First-principles data

| Compound | Space group | Case | Functional | Remark | Result |
|---|---|---|---|---|---|
| clean Al₀.₅Ga₀.₅As (110) facet | - | reaction PH3(g) → PH2* + H* (dissociative adsorption; PH2 goes to the Ga atom and H to the As atom) at two bonded surface atoms (bare Ga and bare As), 1.36 nm² surface cell | transition-state theory on RPBE//r2SCAN+rVV10 | r2SCAN+rVV10 missed its lab check on barriers; one random arrangement of the alloy | log10 of the rate in s⁻¹ per unoccupied site for gas-phase reactant at 1 Torr crossing the barrier at 400 °C -6.3; log10 of the rate in s⁻¹ per unoccupied site for gas-phase reactant at 1 Torr crossing the barrier at 550 °C -4.7; log10 of the rate in s⁻¹ per unoccupied site for gas-phase reactant at 1 Torr crossing the barrier at 700 °C -3.5 |
| amorphous SiO₂ with 4.1 Si-CH₃ groups/nm² | - | C atom (in a molecule with no bond to the surface; bonded to O and Co; one of 6 alike) of intact adsorbed dicobalt hexacarbonyl tert-butylacetylene, surface concentration Γ = 0.69 nm⁻² | r2SCAN on r2SCAN+rVV10 geometries | one small patch, and a learned potential made the glass; less sure, as electrons probably drifted into a level that the hole pulls down | Bader charge of C with the core hole (hole charge included) 0.43 e; Bader electrons gained by the adsorbate upon core-hole creation (overestimates the charge transfer) 0.04 |
| formation of SiCl₃ and CH₃Cl from SiCl₄ and CH₃ via gas-phase abstraction | - | - | PBE0-D3(BJ)//ωB97X-D3(BJ) | - | ΔH_rxn at 298 K 95.6 kJ mol⁻¹ |
| Al(C₂H₅)Cl₂ on Al-terminated Al₃Ta(110) | - | - | r2SCAN+rVV10//rev-vdW-DF2 | the same calculation in rev-vdW-DF2 missed its lab check | energy of adsorption (negative = exothermic) -2.20 eV; formation energy ΔEf with respect to solid aluminum and gaseous CH₄, HCl and H₂ -2.87 eV |
| reduced-density amorphous InGaZnO₄ (ρ = 4.75 g cm⁻³) | - | metal with a share of the trapped electrons at interstitial H (charge -1; with two electrons trapped on metals) | r2SCAN ΔSCF | not checked against measurements; a learned potential made the glass; without the cell's charged background, about 0.2 eV higher per unit of positive charge; most sites may ionize in a larger cell; some sites include a lasting rearrangement of the glass; most sites are probably less stable than at charge +1 | mean Zn 2p core-level binding-energy shift over 7 Zn sites (relative to the Zn mean in the defect-free film) -0.17 eV; lowest Zn 2p binding energy shift among 7 Zn sites with respect to the Zn average in the defect-free film -0.43 eV; ΔBE(Zn 2p) relative to the Zn mean in the defect-free film (max of 7 Zn sites) 0.23 eV |
| monoclinic (P21/c) ZrO2 with Se on 1.56% of the anion sites | - | σ = 0, Zr₃₂O₆₃Se supercell | hybrid DFT (HSE06) | - | mean static dielectric constant at fixed strain 20.4; ε_min^S (static, smallest principal value) 16.9; intermediate principal clamped static permittivity ε^S 21.1; highest principal component of the static clamped-strain permittivity 23.1 |
| reaction of H₂O₂ with ZrF₃–OZr(OH)₃ (model compound for ZrO₂) in water that cleaves the Zr–O linkage but not the reagent's O–O bond | - | plus 3 explicit H2O, etchant conc. 1 M, route beginning with attachment of the incoming group to the metal | r2SCAN-D4/SMD//B3LYP-D4 | this method missed its lab check; in ωB97M-V/SMD it lies below a neighboring minimum, so is no barrier from that side; includes the metal's uptake of water; the metal may hold too few waters; forms with a further bridge, which can be much lower, were left out | G(TS3) − ΣG(isolated reactants) for Zr–O bond making with H transfer at 25 °C -109.5 kJ mol⁻¹ |
| aqueous-phase Si–H bond scission by HF in the native silicon oxide model cluster Si(OSiH₃)(SiH₃)₂-H | - | 3 extra explicit H2O, [etchant] = 1 M, associative pathway | ωB97M-V/SMD//B3LYP-D4 | this method missed its lab check | ΔEel(separated reactants → reactant complex) -20.3 kJ mol⁻¹; TS1 electronic energy relative to infinitely separated reactants (Si-F bond forming, 2 H transfers) -4.3 kJ mol⁻¹; ΔE_elec of the intermediate (adduct) vs. separated reactants -11.6 kJ mol⁻¹; electronic energy of the second transition state (Si–H bond breaking with hydrogen transfer) with respect to the isolated reactants 20.6 kJ mol⁻¹; electronic energy ΔE of the product complex referenced to the free reactants -94.6 kJ mol⁻¹ |
| (2,4-dimethylpentadienyl)(ethylcyclopentadienyl)ruthenium adsorbed on β-Si3N4(0001) with 6.0 NH2 and 6.0 NH per nm² | - | coverage 0.67 × 10¹⁴ cm⁻², molecular state | ωB97M-V//r2SCAN+rVV10 | not checked against measurements | adsorption energy, defined as E(adsorbate/surface) − E(surface) − E(free adsorbate) -0.80 eV |
| gas-phase dissociation Ni(CO)3(NMe3)⁺ → Ni(CO)2(NMe3)⁺ + CO | - | - | ωB97M-V//ωB97X-D3(BJ) | not checked against measurements; far from the other functionals; the double hybrid and the other functionals disagree | D(0 K) 0.59 eV |
| TiSi₂ | Cmcm, #63 | oxygen interstitial migration, along the fastest direction [001], p(O₂) = 1 bar, assuming a dilute solution and no compound formation | r2SCAN+rVV10 + harmonic transition-state theory on rescaled r2SCAN geometries and vibrations | not checked against measurements; reaching this path from the most stable site may cost more; beyond the dilute limit, so only a formal value | log₁₀ of the permeability Φ (atoms m⁻¹ s⁻¹) at 100 °C 18.0; log₁₀ of the permeability Φ (atoms m⁻¹ s⁻¹) at 400 °C 17.8; log₁₀ of the permeability Φ (atoms m⁻¹ s⁻¹) at 800 °C 17.8 |
| gas-phase addition reaction of MoO₂I₂ with SiH₄ giving MoH(O)(SiH₃O)I₂ | - | - | ωB97X-D3(BJ) | - | S(TS) − S(separated reactants) at 298 K and 1 bar on the singlet spin surface -143.2 J/(mol K); zero-point energy of the singlet transition state relative to the separated reactants 7.0 kJ mol⁻¹ |
| boron ingress at the (110) face of tantalum | - | B at 1.6 at./nm², from its strongest binding site on the surface to its strongest within 2.15 Å below it | r2SCAN+rVV10 on rescaled rev-vdW-DF2 geometries | not checked against measurements | overall activation barrier Ea (not ZPE-corrected) 1.01 eV |
| amorphous-phase HfO₂ | - | reaction Hf-O + H2 → Hf-H + H-O of one molecule with one Hf-O bond, pre-reaction complex at one 2.35 Å bond chosen for its low TS energy, attacked Hf coordinated by 6 O, leaving O by 3 Hf at 101° and 139° to that bond | r2SCAN+rVV10 | a learned potential made the glass | Bader charge on the attacked Hf atom 2.64 e; QTAIM charge of the leaving O atom -1.28 e; Bader charge of the molecule-derived attacking H -0.08 e; Bader effective charge of the H atom that undergoes transfer 0.06 e |
| the gas-phase dissociation MgH(OMe)⁻ → MgH⁻ + OCH3 | - | - | ωB97M-V//ωB97X-D3(BJ) | not checked against measurements | D(0 K) 3.39 eV |
| amorphous mixed oxide of indium, gallium and zinc in the atomic proportions 1:3:2 | - | Zn atom (neighbours O at 1.88, 1.94, 1.95 and 2.36 Å; nearest metal Ga at 2.96 Å; 4.4 Å from the defect) at an O vacancy (charge +1; the missing O was bonded to 3 Ga; nearest metals Ga at 1.9 Å, Ga at 1.9 Å, Ga at 2.1 Å, Ga at 3.5 Å and Ga at 3.6 Å) | DFT (r2SCAN) | a learned potential made the glass; this form is never the stable one in HSE06 | local s spin magnetization inside the PAW sphere 0.004 electrons; atomic p spin population (PAW sphere) 0.002 electrons; nd↑ − nd↓ in the atom's PAW sphere 0.002 electrons |
| amorphous In-Ga-Zn oxide (In:Ga:Zn = 2:1:1) | - | Ga atom (bonded to 4 O; 3.70 Å from the defect) at interstitial H (charge +1; as a hydroxyl; nearest metals Ga at 2.4 Å, In at 2.5 Å, Zn at 2.6 Å, In at 2.6 Å and Zn at 3.0 Å) | LAK on r2SCAN geometries | such values missed their lab check; a learned potential made the glass | quadrupole interaction constant C_Q of the ⁷¹Ga nucleus 17.4 MHz |
| amorphous mixed oxide of indium, gallium and zinc in the atomic proportions 1:1:2 | - | Zn atom (neighbours O at 1.95, 1.98, 2.04 and 2.10 Å; nearest metal Zn at 2.85 Å; 3.1 Å from the defect) at an O vacancy holding one H (charge 0; as H on metal; the missing O was bonded to 1 In and 2 Zn; nearest metals In at 1.6 Å, Zn at 2.2 Å, Zn at 2.4 Å, Zn at 3.1 Å and Ga at 3.4 Å) | DFT (r2SCAN) | not checked against measurements; a learned potential made the glass; it may ionize in a larger cell; the isotropic part lacks core polarization; this form is never the stable one in HSE06 | zinc-67 isotropic hyperfine constant 6.3 MHz; ⁶⁷Zn hyperfine tensor eigenvalue closest to zero 6.1 MHz; intermediate-magnitude principal value of the ⁶⁷Zn hyperfine tensor 6.2 MHz; ⁶⁷Zn hyperfine principal value (largest in magnitude) 6.6 MHz |
| gas-phase dissociative electron attachment e⁻ + Ru(Me-amd)2(CO)2 → Ru(Me-amd)(CO)2⁻ + Me-amd | - | Me-amd: N,N'-dimethylacetamidinato | ωB97M-V//ωB97X-D3(BJ) | not checked against measurements | thermochemical threshold at 0 K 1.56 eV |
| Cu₂O(100) with a bridging OH density of 5.6 nm⁻², as a model of the native oxide on Cu | - | reaction BuPO3H2 → O2P(OH)Bu* + H* (by O-H scission; BuPO3H2 = butylphosphonic acid), 1.43 nm² supercell, gas pressure 10 Pa | transition-state theory on optB88-vdW//r2SCAN+rVV10 | r2SCAN+rVV10 missed its lab check on sticking probabilities; a lower path may exist; the product can fall back, so it assumes a further step that takes 1 s; with estimated vibrations | log₁₀ of the net reaction rate per surface site (s⁻¹) at 150 °C, side reactions ignored 0.4; log₁₀ of the net reaction rate per surface site (s⁻¹) at 250 °C, side reactions ignored -1.5; log₁₀ of the net reaction rate per surface site (s⁻¹) at 350 °C, side reactions ignored -4.0; log₁₀ of the net reaction rate per surface site (s⁻¹) at 450 °C, side reactions ignored -5.7 |
| gas-phase reaction Ti(NMe2)(OiPr)3 → Ti(OiPr)3 + NMe2 | - | - | a collision-limit estimate on ωB97M(2)//PBE0-D3(BJ) | not checked against measurements | log10 k∞ (s⁻¹), upper bound, 200 °C -12.4; log10 k∞ (s⁻¹), upper bound, 300 °C -6.5; log10 k∞ (s⁻¹), upper bound, 400 °C -2.4 |
| gas-phase ion-pair formation e⁻ + c-C4H6F2 → C4H5F2⁺ (SMILES FC1(F)[CH]CC1) (rearranged) + H⁻ + e⁻ | - | parent molecule: 1,1-difluorocyclobutane | ωB97M-V//ωB97X-D3(BJ) | not checked against measurements | thermochemical threshold at 0 K 10.58 eV |
| LaPd₂Al₃ | P6/mmm, #191 | r2SCAN-relaxed structure | r2SCAN + SOC + Boltzmann transport with a constant relaxation time | the same calculation in r2SCAN missed its lab check on Hall coefficients for a constant mean free path | ordinary Hall coefficient for B ∥ a and ωcτ ≪ 1 at 295 K (RH < 0 for electrons) 0.182 ×10⁻¹⁰ m³/C; 295 K low-field ordinary Hall coefficient (B along c, electrons negative, holes positive) 1.09 ×10⁻¹⁰ m³/C; directional mean of the ordinary Hall coefficient for ωcτ ≪ 1 at 295 K (RH < 0 for electrons) 0.485 ×10⁻¹⁰ m³/C |
| a vacancy of W in amorphous WN | - | mean over sites | PBEsol on r2SCAN geometries | not checked against measurements; a learned potential made the glass; sites were chosen for an easy hop of the host's atom | formation energy referenced to bulk W 1.71 eV |